Compound; Symmetry; Case; Functional; Remark; Mean electron effective mass [m_e]
Ge5SiN8; I-4; +1% biaxial strain in the (001) plane; PBE+D3(BJ); -; 0.24
MgFBr; P63/mmc; -; DFT-PBEsol; -; 0.37
ZnGeN2; R-3m; -; SCAN; -; 0.36
AlNbO4; P-4m2; -; DFT-PBE; doubtful; 0.72
ordered Mg0.25Zn0.75O; Cm; ε_biax = -4.5% in the (100) plane; DFT-PBE; -; 0.21
ordered Hf0.5Ti0.5O2; Pc; +1% (001) biaxial strain, out-of-plane dimension fixed; DFT-PBE; -; 2.27
HfSnSSe3; P3m1; ε_biax = +2% in the (0001) plane; PBE+D3(BJ); -; 0.41
Cs2YAgF6; Fm-3m; ε_biax = +3% in the (110) plane; DFT-PBE; -; 0.58